DFT results

| crystal | symmetry | case | theory | remark | result | experiment |
|---|---|---|---|---|---|---|
| Si2CN4 | Aea2, No. 41 | Mn at the Si position, with 25% manganese | GGA-PBEsol | doubtful | calculated widest DOS gap near the Fermi level E_F 1.579 eV | - |
| CsHS | I4/m, No. 87 | - | DD-r²SCANH | - | calculated widest DOS gap near the Fermi level E_F 5.797 eV; calculated energy gap between occupied and unoccupied states 5.797 eV | - |
| La2LuScO6 | P-6m2, No. 187 | S at the O position (next to 3 Lu), 1 out of 24 | r²SCAN+D3(BJ)-ATM | - | calculated widest DOS gap near the Fermi level E_F 3.052 eV; calculated energy gap between occupied and unoccupied states 3.052 eV | - |
| Se2S | P2_1, No. 4 | neutral S vacancy, 48 atoms/cell | B3PW91 | - | calculated widest DOS gap near the Fermi level E_F 1.910 eV; calculated energy gap between occupied and unoccupied states 1.910 eV | - |
| SnPtSe4 | - | sheet | r²SCAN | - | calculated widest DOS gap near the Fermi level E_F 1.053 eV; calculated energy gap between occupied and unoccupied states 1.053 eV | - |
| SiTe2 | C2/c, No. 15 | Al at the Si position, 1 out of 12 | r²SCAN+D3(BJ) | - | calculated widest DOS gap near the Fermi level E_F 0.404 eV; calculated energy gap between occupied and unoccupied states 0.000 eV | - |
| Be2BO3F | R-3c, No. 167 | - | DSH | - | calculated widest DOS gap near the Fermi level E_F 11.29 eV; calculated energy gap between occupied and unoccupied states 11.29 eV | - |
| cubic GaAs | - | - | HSE | - | calculated widest DOS gap near the Fermi level E_F 1.361 eV; calculated energy gap between occupied and unoccupied states 1.361 eV | band gap 1.35 eV (ZnS type, 298 K) |
| stannite-type Cu2ZnSnS4 | - | Pt at the Zn position, 1 out of 4 | HSE | doubtful: a missing or small moment may come from starting with too little spin, or none | calculated widest DOS gap near the Fermi level E_F 0.365 eV; calculated energy gap between occupied and unoccupied states 0.000 eV; net spin magnetisation per cell 0.000 μB; largest on-site spin moment 0.000 μB | - |
| Ag2FeSiS4 | Pc, No. 7 | - | PBE0 | - | calculated widest DOS gap near the Fermi level E_F 3.316 eV; calculated energy gap between occupied and unoccupied states 3.316 eV; largest on-site spin moment 3.542 μB | - |
| cubic pyrochlore Ca2Nb2O7 | - | Au at the Nb position, 1 out of 8 | r²SCAN | - | calculated widest DOS gap near the Fermi level E_F 0.757 eV; calculated energy gap between occupied and unoccupied states 0.329 eV | undoped Ca2Nb2O7 (phase not stated): band gap 4.3 eV (powder) |
| BaMgAsH | P4/nmm | neutral As vacancy, 32-atom cell | HSE | - | calculated widest DOS gap near the Fermi level E_F 0.903 eV; calculated energy gap between occupied and unoccupied states 0.000 eV; net spin magnetisation per cell 1 μB; largest on-site spin moment 0.023 μB | - |
| Na3Tl2Br5 | C2/m | - | HSE | - | calculated widest DOS gap near the Fermi level E_F 4.270 eV; calculated energy gap between occupied and unoccupied states 4.270 eV | - |
| CoPS | Pca2_1, No. 29 | Pt at the Co position, 1 out of 8 | GGA-PBEsol | - | calculated widest DOS gap near the Fermi level E_F 1.108 eV; calculated energy gap between occupied and unoccupied states 0.000 eV | undoped CoPS (pyrite-type derivative, tetragonal): band gap 0.4 eV (298 K) |
| MgCd2ZnSe4 | Pm | neutral Se vacancy (next to 1 Cd, 1 Mg and 2 Zn), 32-atom cell | HSE | - | calculated widest DOS gap near the Fermi level E_F 1.874 eV; calculated energy gap between occupied and unoccupied states 1.874 eV | - |
| Ga3P2As | Pmn2_1, No. 31 | neutral P self-interstitial, 24 atoms/cell | r²SCAN+rVV10 | - | calculated widest DOS gap near the Fermi level E_F 0.535 eV; calculated energy gap between occupied and unoccupied states 0.000 eV | - |